Calculated properties

Mn on Ga's site next to interstitial F in wurtzite GaN in P63mc (charge -1, spin 2, about Cs symmetry, nucleus: Ga with 4 N at 1.89 to 1.96 Å, 3.23 Å from the atom with the most spin, mean of 2 alike) was studied in HSE06 (remark: the isotropic part lacks core polarization), where its gallium-69 hyperfine parameter along the principal axis of weakest coupling equals 7.69 MHz, its intermediate-magnitude principal value of the ⁶⁹Ga hyperfine tensor equals 8.53 MHz and its ⁶⁹Ga principal hyperfine coupling constant (largest in magnitude) equals 10.3 MHz.